Calculated properties

Ru2ThGeSi (I4mm, No. 107) was studied in r2SCAN meta-GGA, where its mean Bader charge on thorium atoms equals 1.89 e, its mean Bader charge on ruthenium atoms equals -0.90 e, its mean Bader charge on germanium atoms equals -0.33 e and its mean Bader charge on silicon atoms equals 0.25 e. LaY2Sn7 (Cmmm) was studied in r2SCAN meta-GGA, where its electric field gradient (EFG) Vzz at lanthanum nuclei equals 0.92 ×10²¹ V/m², its EFG asymmetry parameter η at the La site equals 0.99, its La quadrupolar coupling magnitude equals 4.58 MHz, its highest La NQR frequency equals 0.879 MHz, its electric field gradient (EFG) Vzz at yttrium nuclei equals 0.49 ×10²¹ V/m² and its EFG asymmetry parameter η at the Y site equals 0.88. Within r2SCAN meta-GGA, Sr2Pd3PtSb4 (P-4m2) is found to have a per-atom electron population of the occupied Sb(5p) states of 3.7 and an occupied Sb 5p band center relative to the Fermi level of -3.45 eV. CdNaP (Pnma, No. 62) was studied in r2SCAN meta-GGA, where its elastic modulus c11 equals 79.7 GPa, its elastic modulus c12 equals 19.9 GPa, its elastic modulus c13 equals 31.6 GPa, its elastic modulus c22 equals 97.8 GPa, its elastic modulus c23 equals 40.9 GPa and its elastic modulus c33 equals 99.6 GPa. Zr3NiGa3 (C2/m) was studied in r2SCAN meta-GGA, where its ρ × λ (worst axis) equals 34.2 ×10⁻¹⁶ Ω m². CaMgAgGa (F-43m) was studied in r2SCAN meta-GGA, where its ratio of absorption cross-section to particle volume for a small sphere suspended in water at wavelengths of 400 to 700 nm equals 25 μm²/μm³ and its ratio of absorption cross-section to particle volume for a small sphere suspended in water at wavelengths of 700 to 1350 nm equals 3.3 μm²/μm³. Within r2SCAN meta-GGA, InPt6Mo (P4/mmm, No. 123) is found to have an average spin moment ms per Mo site including the moments it induces of 1.09 Bohr magnetons. CuMg30AlO32 (P4/mmm) was studied in r2SCAN meta-GGA, where its elastic modulus c11 equals 299 GPa, its elastic modulus c12 equals 109 GPa, its elastic modulus c13 equals 98.3 GPa, its elastic modulus c33 equals 301 GPa, its elastic modulus c44 equals 150 GPa and its elastic modulus c66 equals 152 GPa. Ru5Y2GeSi2 (P4/mbm, No. 127) was studied in r2SCAN meta-GGA, where its V/N equals 15.7 Å^3/atom. Tl2VF6 (Immm) was studied in r2SCAN+U (remark: elastically unstable), where its density equals 6.15 g/cm3. Cu2LaSr3O8 (Amm2, No. 38) was studied in r2SCAN meta-GGA, where its width of the hyperbolic region equals 1.36 eV and its mean interband ε″ (800–2500 nm) equals 4.1. IrRh9Mo2 (P-1, No. 2) was studied in r2SCAN meta-GGA, where its ρ × λ (worst axis) equals 12.0 ×10⁻¹⁶ Ω m². VCl2F (C2/m, No. 12) was studied in HSE06 hybrid DFT, where its calculated smallest direct band-gap energy Eg,dir equals 2.71 eV. Within r2SCAN meta-GGA, Ir6Ta7B8 (P6/m, No. 175) is found to have a ratio of absorption cross-section to particle volume for a small sphere suspended in water at wavelengths of 400 to 700 nm of 12 μm²/μm³ and a ratio of absorption cross-section to particle volume for a small sphere suspended in water at wavelengths of 700 to 1350 nm of 3.2 μm²/μm³. AgZnS2O8 (C2/m, No. 12) was studied in HSE06 hybrid DFT, where its calculated band gap equals 1.44 eV. Zn2CoTi3 (P4/mmm, No. 123) was studied in r2SCAN meta-GGA, where its per-atom electron population of the occupied Ti(3d) states equals 3.1, its occupied Ti 3d band center relative to the Fermi level equals -1.60 eV, its per-atom electron population of the occupied Co(3d) states equals 7.8, its occupied Co 3d band center relative to the Fermi level equals -2.41 eV, its per-atom electron population of the occupied Zn(3d) states equals 9.9 and its occupied Zn 3d band center relative to the Fermi level equals -7.27 eV.